First-principles data

B1 MgO, substitutional Mn on the Mg site (MnMg), μ_tot(q = +1) = 4 μB, μ_tot(q = 0) = 5 μB / HSE06 hybrid DFT (remark: from an extrapolated curve; such barriers missed their lab check, and real ones can be far lower) / ΔE_b for hole capture, q = 0 (classical, from potential energy curves along the configuration coordinate): 0.21 eV
clean W(110), C atom (bonded to H and 2 C, and to 2 W of the surface) of intact adsorbed Ru(EtCp)2, at a coverage of 0.88/nm² / PBEsol ΔSCF on r²SCAN+rVV10 geometries (remark: not checked against measurements; partly dissociated, with a bond stretched by over 18%) / ΔE_B(C 1s) after adding the work function Φ of the adsorbate-free surface, relative to C bound to H, 2 C and Ru in gaseous (EtCp)2Ru (1.43, 1.43 and 2.18 Å from its non-H neighbors): -0.49 eV
the reaction H2* → 2 H* on Ir(111) precovered with 5.8 N per nm², 1.03 nm² cell / optB88-vdW//rev-vdW-DF2 (remark: the same calculation in rev-vdW-DF2 missed its lab check on clean surfaces' barriers; a stray imaginary mode, so a lower structure may lie near; the saddle is mainly another motion than the bond's breaking) / transition-state energy relative to the adsorbed reactant: 0.04 eV
pyridine adsorbed on AlN(0001), with three F for every four top Al atoms, coverage 1.00 per nm², intact / rev-vdW-DF2//r²SCAN+rVV10 (remark: not checked against measurements; the slab has an unscreened polarization field; a bond of the surface opens) / E_ads (negative for stable adsorption): -2.10 eV
bixbyite In2O3 (No. 206), substitutional B on the O site (BO), charge state +5, B relaxed off-center, resembling an interstitial–vacancy pair / r2SCAN meta-GGA / B–In distance for the 2 nearest In atoms among the neighbors of B and of its initial site: 2.71 Å / k_stretch(B–In) for the 2 nearest In neighbouring B or its starting site: 4.8 eV/Å² / boron–indium separation (3rd closest In atom neighbouring B or its initial position): 2.74 Å / B–In stretching force constant for the 3rd nearest In among the neighbors of B and of its initial site: 4.5 eV/Å² / interatomic distance between B and the 4th nearest of the indium atoms neighboring it or its starting position: 4.86 Å / longitudinal spring constant between boron and its 4th nearest indium atom among the neighbors of its relaxed and initial positions: 0.2 eV/Å²
ferroelectric TaLiO3 (No. 161), substitutional P on the O site (PO), dopant-favourable growth limit, (Δμ_P, Δμ_O) = (-0.2, -3.63) eV with respect to the elements / r²SCAN with HSE06 band edges (remark: not checked against measurements) / charge-state +1 formation energy (E_F at the VB maximum): 0.29 eV
Mo(110)/amorphous SiO2/Mo(110) with an excess of 1.8 O atoms nm⁻², O atom (bonded to 2 Si at 1.64 to 1.66 Å with an angle of 123°; 2.8 Å from the defect's centre; 3.2 Å into the amorphous SiO2 from the electrode's outer plane) at N on O's site (1.5 Å outside the electrode's outer plane) in a stack / LAK ΔSCF on r²SCAN geometries (remark: atoms' shifts narrowly missed their lab check; one small model of the interface; the stack has a lower, rebuilt form) / change in the same atom's O 1s binding energy on introducing the defect: -0.30 eV
hydroxylated monoclinic HfO2 (001) facet with 7.6 μ-OH groups per nm², F atom (bonded to Hf of the surface) of reacted F2 (split into 2 × F (on Hf)), at a coverage of 0.95/nm² / r²SCAN ΔSCF on r²SCAN+rVV10 geometries (remark: its lab check passed, but had no case like this; other products may be lower) / F 1s core ionization energy (relative to the vacuum level of the surface with no adsorbate, calibrated using one experimental peak): 688.57 eV